Simulation summary

Ti2RhSi2 (P4/mbm) by HSE06 -> calculated band gap 0.00 eV
WMo2Al8(100) surface (C2/m), film thickness 4.5 Å by HSE06 (remark: doubtful: it includes the strain energy of another functional's geometry) -> surface energy 2.31 J/m²
FeNi6(100) surface (I4/mmm), film thickness 3.7 Å by r2SCAN -> surface energy 2.48 J/m²
TaAu5 (Amm2), neutral Vac_Au (site 3 of 5), 36-atom supercell, Ta-rich conditions by r2SCAN+rVV10 (remark: doubtful: it includes the strain energy of another functional's geometry) -> defect formation energy 0.59 eV
ScTaC2 (Pmmn), neutral Vac_Ta, 32-atom supercell by r2SCAN -> density of states within about 0.4 eV of the Fermi level 0.285 states/eV per atom
CaAs2(010) surface (P21/m), film thickness 5.7 Å by BLYP+D3(BJ) -> work function 3.30 eV
ScAlGeSe (I-4m2) by TPSS -> energy of formation -0.68 eV per atom
Na6OTe2(10-10) surface (P-3m1), film thickness 17.6 Å by r2SCAN -> calculated band gap 1.72 eV
HfRuGa5 (P4/mmm), Ti_Hf, sublattice concentration 1/4 by r2SCAN -> substitution energy 0.32 eV
Co3NiO8 (R-3m), sheet, 1 layer by r2SCAN+rVV10 -> energy of formation -0.95 eV per atom
Cs2Hg3I8 (Cm), neutral I vacancy (site 2 of 5), 26-atom cell, from the pure elements by HSE06 (remark: doubtful: it includes the strain energy of another functional's geometry) -> defect formation energy 1.80 eV
6R-TaS2 (R3m), Hf substituting for Ta (site 1 of 2), 1 in 8 by r2SCAN (remark: doubtful: it includes the strain energy of another functional's geometry) -> substitution energy -1.50 eV
Mg4SnGeO8 (Cm) by HSE06 (remark: doubtful: the cell and its end members may not have kept one structure) -> energy of mixing from Mg2GeO4 and Mg2SnO4 in the Cmc21 structure 9.667 meV/atom
Mg3Rh2NiIn3 (P-62m), (10-10) surface, 19.6 Å film by r2SCAN -> mean distance to the nearest neighbour 2.693 Å, distance between the film's outermost nuclei 18.18 Å, shortest distance between two atoms 2.623 Å
CsBr3 (R-3m), (11-20) surface, 16.0 Å film by LDA -> electron affinity 4.68 eV
Au7Zn2Ga2 (Imm2), (010) surface, 18.5 Å film by MACE-MPA-0 (machine-learned potential) -> surface energy 0.48 J/m²
Ti2Se3(10-11) surface (R-3c), film thickness 5.2 Å by HSE06 -> calculated band gap 0.74 eV
Sc2Cu5NiGe (Cm) by SevenNet-0 (machine-learned potential) -> volume 14.4 Å³ per atom
Cu2SnCl6 (R3), O substituting for Cl (site 2 of 2), 1 in 24 by SevenNet-l3i5+D3(BJ) (machine-learned potential) -> substitution energy 0.67 eV
Pb7Ge5O16 (Pm) by r2SCAN -> volume 17.0 Å³ per atom
Sc3ZnGa3Ge2 (P-62m), (10-10) surface, 17.6 Å film by BEEF-vdW -> density of states within about 0.2 eV of the Fermi level 0.470 states/eV per atom
ZrSeTe (P63mc) by r2SCAN+D3(BJ) -> calculated band gap 0.00 eV
Pt5Zn6 (Immm), neutral Vac_Zn (13-fold site), 33-atom supercell, Zn-rich conditions by PBEsol -> defect formation energy 1.72 eV
BaSrGa4O8 (P-31m), neutral Ba_i, 42-atom cell, μi = μi(pure element) by r2SCAN -> defect formation energy 3.26 eV